compound; space group; system; method; remark; result
AgCu3Al3; R3m, No. 160; -; DFT (LDA); -; density of states within about 0.2 eV of the Fermi energy 0.302 states/eV per atom
Ir3Ni2Cu; P3m1, No. 156; -; SCAN; -; density of states within about 0.2 eV of the Fermi energy 1.166 states/eV per atom
TiMo2TaSi4; Pmm2; -1.2% biaxial strain in the (100) plane; DFT (LDA); doubtful; density of states within about 0.2 eV of the Fermi energy 0.447 states/eV per atom
ordered MnS0.5Te0.5; Pmc21, No. 26; -; PBEsol+SOC; -; "density of states within about 0.2 eV of the Fermi energy 0.598 states/eV per atom; largest local magnetic moment (spin contribution) 4.271 Bohr magnetons; largest single-atom μ_orb (magnitude) 0.023 Bohr magnetons"
FePt2Zn; P4/mmm; +2.4% biaxial strain in the (001) plane, other dimensions held; PBEsol+SOC; -; "density of states within about 0.2 eV of the Fermi energy 0.519 states/eV per atom; largest local magnetic moment (spin contribution) 3.017 Bohr magnetons; largest single-atom μ_orb (magnitude) 0.067 Bohr magnetons"
SrPbBi2; P4/mmm, No. 123; -; DFT (LDA); -; "density of states within about 0.2 eV of the Fermi energy 0.580 states/eV per atom; average band velocity magnitude at E_F 6.962 10⁵ m/s"
Sc3Ni4Zn2; C2/m, No. 12; same cell size and shape as Sc3Pd4Zn2; HISS+SOC; -; density of states within about 0.2 eV of the Fermi energy 0.421 states/eV per atom
GeSb2Te4; R-3m; +4.5% biaxial strain in the (0001) plane, other dimensions held; DFT (r2SCAN); -; "density of states within about 0.2 eV of the Fermi energy 0.409 states/eV per atom; mean in-plane normal stress in the tension-positive convention 3.912 GPa"
CaScSb2; I4/mmm, No. 139; -; r2SCAN+rVV10; -; density of states within about 0.2 eV of the Fermi energy 0.732 states/eV per atom
Lu4Co2NiZn; R-3m, No. 166; -; WC; -; density of states within about 0.2 eV of the Fermi energy 0.707 states/eV per atom
antifluorite magnesium plumbide; -; -; DFT-PBEsol; doubtful; density of states within about 0.2 eV of the Fermi energy 0.088 states/eV per atom
Ta4AlSn; I422, No. 97; same cell size and shape as Ta4AlGe; r2SCAN+SOC; -; density of states within about 0.2 eV of the Fermi energy 0.595 states/eV per atom
PtNO2F6; Cmmm, No. 65; uniaxial strain ∥ [010]: +1.6%; rev-vdW-DF2; -; "density of states within about 0.2 eV of the Fermi energy 0.710 states/eV per atom; electron spin polarization in an energy window around E_F -71.44 %; largest local magnetic moment (spin contribution) 0.455 Bohr magnetons; energy relative to the unstrained structure 0.115 meV/atom; σ_uniaxial (tensile > 0) 0.548 GPa"
MgIn2SiSe6; R-3, No. 148; same cell size and shape as MgLa2SiSe6; vdW-DF-cx; -; density of states within about 0.2 eV of the Fermi energy 0.182 states/eV per atom
Ni2Mo2Si3Ge; P4mm, No. 99; -; AM05; -; density of states within about 0.2 eV of the Fermi energy 0.714 states/eV per atom
V3NbFe2; P4/mmm; -; DFT-PBEsol; -; "density of states within about 0.2 eV of the Fermi energy 1.291 states/eV per atom; electron spin polarization in an energy window around E_F 33.34 %; largest local magnetic moment (spin contribution) 0.923 Bohr magnetons"
MoFe4Au; F-43m; +2% biaxial strain in the (001) plane; DFT (LDA); doubtful; "density of states within about 0.2 eV of the Fermi energy 0.981 states/eV per atom; electron spin polarization in an energy window around E_F -25.20 %; largest local magnetic moment (spin contribution) 1.589 Bohr magnetons"
Zr3Ta2AlC2; P3m1, No. 156; -; hybrid DFT (HSE06); -; density of states within about 0.2 eV of the Fermi energy 0.511 states/eV per atom
MnCo7; Fm-3m; -; WC; -; "density of states within about 0.2 eV of the Fermi energy 1.496 states/eV per atom; electron spin polarization in an energy window around E_F -11.48 %; largest local magnetic moment (spin contribution) 1.757 Bohr magnetons"
WAu4; I4/mmm, No. 139; -; DFT (r2SCAN); doubtful; density of states within about 0.2 eV of the Fermi energy 0.457 states/eV per atom
Hg4SSe2Te; P2/m, No. 10; same cell size and shape as Pb4SSe2Te; DFT-PBEsol; -; density of states within about 0.2 eV of the Fermi energy 0.689 states/eV per atom
ordered GaAs0.5Sb0.5; R3m, No. 160; -; DFT (LDA); -; density of states within about 0.2 eV of the Fermi energy 0.032 states/eV per atom
Au3AgSn4; R3, No. 146; -; LAK; doubtful: it relaxed to a cell whose proportions differ from the given one's by over 8%; density of states within about 0.2 eV of the Fermi energy 0.464 states/eV per atom
RhCu7; Fm-3m, No. 225; (001) in-plane biaxial strain of -2%; DFT-PBEsol; -; "density of states within about 0.2 eV of the Fermi energy 0.441 states/eV per atom; energy relative to the unstrained structure 5.224 meV/atom; mean in-plane normal stress in the tension-positive convention -3.698 GPa"
tungsten (W); Fm-3m, No. 225; -; DFT-PBEsol; -; "density of states within about 0.2 eV of the Fermi energy 1.287 states/eV per atom; average band velocity magnitude at E_F 4.751 10⁵ m/s"
Mn2BiSb3; Fmm2, No. 42; -; DFT (r2SCAN); -; "density of states within about 0.2 eV of the Fermi energy 0.508 states/eV per atom; electron spin polarization in an energy window around E_F -27.34 %; largest local magnetic moment (spin contribution) 3.773 Bohr magnetons"
TaMoN; P4/nmm; at 1.5 GPa; rev-vdW-DF2; -; density of states within about 0.2 eV of the Fermi energy 0.268 states/eV per atom
Y2TiAu6; P6/mmm, No. 191; -; DFT (LDA); doubtful; density of states within about 0.2 eV of the Fermi energy 0.877 states/eV per atom
GePb8C; R3m, No. 160; -; MS-PBEl; -; density of states within about 0.2 eV of the Fermi energy 0.338 states/eV per atom
Hf3PdCoAgAl3; P-6, No. 174; same cell size and shape as Hf3PdCoCuAl3; DFT (LDA); -; density of states within about 0.2 eV of the Fermi energy 0.398 states/eV per atom
LaFeSi3; I4mm, No. 107; uniaxial strain ∥ [110]: -3%; DFT (r2SCAN); -; "density of states within about 0.2 eV of the Fermi energy 0.434 states/eV per atom; energy relative to the unstrained structure 9.239 meV/atom; σ_uniaxial (tensile > 0) -6.025 GPa"
MgTiFe4; F-43m; +0.5% uniaxial strain along [111]; r2SCAN+rVV10; doubtful; "density of states within about 0.2 eV of the Fermi energy 0.979 states/eV per atom; electron spin polarization in an energy window around E_F -65.33 %; largest local magnetic moment (spin contribution) 2.501 Bohr magnetons; M_orb for the most magnetic atomic species 0.047 Bohr magnetons; energy relative to the unstrained structure 0.175 meV/atom; σ_uniaxial (tensile > 0) 0.972 GPa"